Cs₃Cl₂Br (112̄0) surface [P3̄m1], film thickness 9.9 Å
functional: LAK
electron affinity χ: 1.15 eV

Ca₃Pd₂As₄ (0 0 1) surface [C2/m], film thickness 16.1 Å
functional: rMS-RPBEl
density of states N(E) averaged over approximately EF ± 0.2 eV: 0.436 states/eV per atom

HfTi₅V₂N₄ [Pm], neutral Ti vacancy (Vac(Ti)) (site 3 of 5), supercell of 36 atoms
functional: PBEsol
density of states N(E) averaged over approximately EF ± 0.4 eV: 0.624 states/eV per atom

Sr3CaIrO6 [R-3c], Cl substituting for O, 1 in 24
functional: PBEsol
total magnetic moment per cell: 2.972 μB
largest atomic spin magnetic moment: 0.469 μB

Ni₇GaAs₂ [I4/mmm]
functional: PET-OMat-S (machine-learned potential)
softest optical mode frequency at q = 0 (negative if unstable): 97.94 1/cm

CoAg [P3̄m1], Pd-on-Ag substitution (PdAg), 1 of 18 replaced
functional: N12
density of states N(E) averaged over approximately EF ± 0.4 eV: 0.785 states/eV per atom
spin polarization around the Fermi energy: -60.02 %
total magnetic moment per cell: 29.05 μB
largest atomic spin magnetic moment: 1.668 μB

MgGaSnN₃ [Cc], neutral Ga antisite on the Sn site (GaSn), 36-atom host supercell, chemical potentials taken from the elemental phases
functional: r²SCAN
E_form: 0.65 eV

Cs2YbCl4 [I4/mmm]
functional: r²SCAN
bulk modulus K: 22 GPa

Pt₃S₂Se₂Te₂ [P3m1], N-on-S substitution (NS) (site 2 of 2), 1 of 8 replaced
functional: OFR2
remark: doubtful: it includes the strain energy of another functional's geometry
energy of substitution: 3.07 eV

Ti₃Co₅Al₂ (1 1 0) surface [P4/mmm], film thickness 8.2 Å
functional: r²SCAN
remark: doubtful
magnetization M: 0.21 μ_B/atom

CrAl12 [Im-3]
functional: MACE-MPA-0 (machine-learned potential)
Voigt–Reuss–Hill shear modulus: 41.06 GPa
VRH-averaged elastic modulus E: 105.5 GPa
elastic tensor component C11: 131.1 GPa
elastic tensor component C12: 56.82 GPa
elastic tensor component C44: 43.90 GPa
Voigt-Reuss-Hill Poisson ratio ν_VRH: 0.284

CuAu-type copper indium sulfide, Fe-on-Cu substitution (FeCu), 1 of 8 replaced
functional: MACE-MPA-0 (machine-learned potential)
energy of substitution: 0.86 eV

Mg2AgO6I [R3], neutral Ag vacancy, 40-atom cell, from the pure elements
functional: TM
remark: doubtful: it includes the strain energy of another functional's geometry
E_form: 0.68 eV

keatite (SiO2) [P43212], B substituting for Si (site 1 of 2), 1 in 12
functional: PBEsol+D3(BJ)
total magnetic moment per cell: 1 μB
largest atomic spin magnetic moment: 0.247 μB

normal spinel nickel aluminate
functional: r²SCAN
spin polarization around the Fermi energy: -100 %
largest atomic spin magnetic moment: 1.625 μB

Sc₃Si₅ [P1], neutral Si vacancy (VSi) (3-fold site), supercell of 32 atoms
functional: v2-sregTM
density of states N(E) averaged over approximately EF ± 0.4 eV: 0.395 states/eV per atom

SrIn₂Ge₂O₈ [P3̄]
functional: PBEsol
Voigt–Reuss–Hill shear modulus: 17.86 GPa
VRH-averaged elastic modulus E: 49.83 GPa
elastic tensor component C11: 113.0 GPa
elastic tensor component C12: 66.74 GPa
elastic tensor component C13: 60.74 GPa
elastic tensor component C33: 107.6 GPa

CaOF [C2/m]
functional: r²SCAN0
calculated widest band gap in the vicinity of the Fermi level: 6.947 eV
calculated energy of the lowest unoccupied state relative to the highest occupied state: 6.947 eV

MgOsO₄ (0 1 0) surface [Cmmm], film thickness 9.7 Å
functional: r²SCAN+D3(BJ)
work function: 5.87 eV

ZnTe (zinc telluride), (1 1 0) facet, film thickness 17.1 Å
functional: PBEsol
surface energy γ: 0.34 J/m2
observed: surface energy = 0.56 J/m² ((110) face, fracture energy, fracture experiments)

SrZn₂Sn₂ [P2₁/m]
functional: v2-sregTM
density of states N(E) averaged over approximately EF ± 0.2 eV: 0.221 states/eV per atom

ZrPtZnIn, slab model of the (110) surface, about 9 Å thick, with tin in place of the outermost indium
functional: HSEsol
calculated bandgap: 0.00 eV

Sr₂Cu (0 1 0) surface [Pnma], film thickness 4.3 Å
functional: r²SCAN
calculated bandgap: 0.00 eV

Zn₄Hg₄TeSSe₆ [Pm]
functional: TM
remark: doubtful: it includes the strain energy of another functional's geometry
formation energy per atom: -0.31 eV per atom

Te4O9 [R-3], Ge substituting for Te (6-fold site), 1 in 8
functional: r²SCAN
total magnetic moment per cell: 1.999 μB
largest atomic spin magnetic moment: 0.162 μB

Ge₂Si [C222₁], Bi-on-Ge substitution (BiGe) (site 2 of 3), 1 of 32 replaced
functional: vdW-DF
remark: doubtful: it includes the strain energy of another functional's geometry
energy of substitution: 1.10 eV

CoTeI, neutral Te antisite on the I site (TeI) in a sheet, supercell of 36 atoms
functional: HSE06
remark: doubtful: the moment doesn't fit the electron count, so bands are partly filled on this k-mesh
calculated energy of the lowest unoccupied state relative to the highest occupied state: 0.000 eV
total magnetic moment per cell: 4.157 μB
largest atomic spin magnetic moment: 0.992 μB

HfTi₂Al₂ (1 0 0) surface [P4/mbm], film thickness 7.4 Å
functional: HSE06
density of states N(E) averaged over approximately EF ± 0.2 eV: 0.648 states/eV per atom

Mg₂PN₃ [Cmc2₁], Co-on-Mg substitution (CoMg), 1 of 12 replaced
functional: r²SCAN
energy of substitution: 2.77 eV

BaMg₂As₂O₈ [R3̄], Mo-on-As substitution (MoAs), 1 of 8 replaced
functional: r²SCAN
remark: doubtful: differences from other cells or methods may come from unequal k-meshes, smearings or other settings
largest atomic spin magnetic moment: 0.510 μB

Mg₄Zn₃ [R3̄], neutral Mg vacancy (VMg) (next to 2 Mg and 6 Zn), supercell of 28 atoms
functional: r²SCAN
density of states N(E) averaged over approximately EF ± 0.4 eV: 0.298 states/eV per atom

CoSn (101̄0) surface [P6₃/mmc], film thickness 6.7 Å
functional: LDA
work function: 4.33 eV